Simulation summary

DFT-PBEsol run on Ca2Ru2O7 in Imma, orthorhombic, Vac_Ru^{×} center (site 1 of 2), simulation box of 44 atoms finished: DOS near E_F (about ±0.4 eV) = 0.578 states/eV per atom, electron spin polarization in an energy window around E_F = 13.05 %, net spin magnetic moment per cell = 4.736 μB, max. atomic spin moment m_s = 1.153 μB
r2SCAN+D3(BJ) run on Y2ZnAl in Amm2, orthorhombic finished: DOS near E_F (about ±0.4 eV) = 0.878 states/eV per atom
DFT-HSE06 run on Ti12CuNi3 in I4/mmm finished: DOS near E_F (about ±0.4 eV) = 0.843 states/eV per atom
r2SCAN+D3(BJ)-ATM run on MgAl23N16As8 in P3m1, trigonal finished: DOS near E_F (about ±0.4 eV) = 0.069 states/eV per atom